DFT results

crystal & space group & system & theory & remark & result \\
\hline
In4PdSr & Cmcm & - & BLYP & - & density of states within about 0.4 eV of the Fermi level 0.411 states/eV per atom \\
NbTa2CN2 & Cm & neutral Ta vacancy (site 3 of 4), periodic cell with 36 atoms & v2-sregTM & - & density of states within about 0.4 eV of the Fermi level 0.402 states/eV per atom \\
Y9In3O2 & P-3m1 & Pb substituting for In (site 1 of 2), 1 in 6 & DFT-r2SCAN & - & density of states within about 0.4 eV of the Fermi level 0.807 states/eV per atom \\
VMoC & P3m1 & - & DFT-HSE06 & - & density of states within about 0.4 eV of the Fermi level 0.372 states/eV per atom; shear modulus (Hill average) 167.3 GPa; Young's modulus (Hill average) 418.3 GPa; elastic constant C11 554.8 GPa; elastic constant C12 131.8 GPa; elastic constant C13 157.1 GPa \\
Al3NiTi12 & P4/mmm & Ge dopant on an Al site (site 2 of 2), 1 of 6 replaced & HISS & - & density of states within about 0.4 eV of the Fermi level 0.778 states/eV per atom \\
Au2Pd3Pt & P4/mmm & - & DFT-HSE06 & - & density of states within about 0.4 eV of the Fermi level 0.752 states/eV per atom \\
1T-TaS2 & - & Sn dopant on a Ta site, 1 of 18 replaced & HSE06+D3(BJ) & doubtful: the cells may differ in a second way, such as a distortion that only some of them made, so their differences needn't come from the stated change & density of states within about 0.4 eV of the Fermi level 0.316 states/eV per atom \\
Ti2Pt9Ge & P4/mmm & Au substituting for Pt (site 1 of 4), 1 in 18 & DFT-HSE06 & - & density of states within about 0.4 eV of the Fermi level 0.306 states/eV per atom \\